Computed values

Li2HfO3 (C2/c), (010) surface, 8.9 Å film | GGA-PBEsol | ionisation energy 5.55 eV
Bi2O2Te (I4/mmm), (101) surface, 7.6 Å film | GGA-PBEsol | ionisation energy 4.15 eV
GaAlO3 (R-3), (11-20) surface, 7.4 Å film | PBE+D3(BJ) | ionisation energy 7.14 eV
BiSb3S3Te3, Se-for-Te substitution (site 1 of 3) in a sheet, substitution level 1/6 | revPBE+D3(BJ) (remark: doubtful) | ionisation energy 4.86 eV
tetragonal silver indium selenide (110) surface, 10.9 Å thick | GGA-PBE | ionisation energy 5.61 eV
In2ClBr (Amm2, #38), ultrathin sheet, 3-layer-thick film | HSE06@PBE (remark: doubtful) | ionisation energy 4.76 eV
chalcopyrite silver gallium sulfide (110) surface, 8.2 Å thick | GGA-PBE | ionisation energy 5.96 eV
Ge5C (100) surface (Imm2, #44), 3.8 Å thick | GGA-PBE | ionisation energy 4.78 eV
beta-gallium nitride (110) surface, 6.4 Å thick | DFT-LDA | ionisation energy 6.10 eV; vs experimental value: GaN (P63mc): ionisation energy = 7.5 eV (p-type; sum of electron affinity and band gap)
gallium selenide, ultrathin sheet | r²SCAN+D4 | ionisation energy 6.05 eV
1T-HfS2 (P-3m1), sheet, 5 layers | DFT-LDA | ionisation energy 6.43 eV
wurtzite CdS (P63mc), (10-10) surface, 10.7 Å film | revPBE+D3(BJ) | ionisation energy 5.78 eV; vs experimental value: CdS (P63mc): ionisation energy = 7.21 eV
Ge2Si5C (100) surface (I-4, #82), 10.5 Å thick | GGA-PBEsol | ionisation energy 4.87 eV
MoSSe (P-3m1, #164), ultrathin sheet, 2-layer-thick film | PBE+D3(BJ) | ionisation energy 4.50 eV
hafnium germanate (001) surface (I41/a, #88), 10.6 Å thick | revPBE | ionisation energy 7.30 eV
HfTiSiGeTe8, ultrathin sheet | PBEsol0 (remark: doubtful) | ionisation energy 5.46 eV
ε-molybdenum trioxide, ultrathin sheet, 1 ML | WC | ionisation energy 8.48 eV; vs experimental value: MoO3 (Pnma): ionisation energy = 9.5 eV
Al4P2AsSb (R3m), (11-20) surface, 6.1 Å film | revPBE | ionisation energy 4.88 eV
HfZrSnSe6, sheet | GGA-PBE | ionisation energy 5.80 eV
alpha-quartz germanium dioxide (0001) surface (P3221, #154), 9.6 Å thick | r2SCAN meta-GGA | ionisation energy 8.73 eV
MgZn2O3 (Imm2), (010) surface, 19.4 Å film | revPBE | ionisation energy 5.98 eV
BaPbS2 (11-20) surface (R-3m, #166), 8.7 Å thick | GGA-PBE | ionisation energy 3.94 eV
Ga2Al2PAs3 (11-20) surface (R3m, #160), 9.8 Å thick | GGA-PBEsol | ionisation energy 5.09 eV
potassium phosphide (10-11) surface (P63/mmc, #194), 8.9 Å thick | GGA-PBEsol | ionisation energy 2.14 eV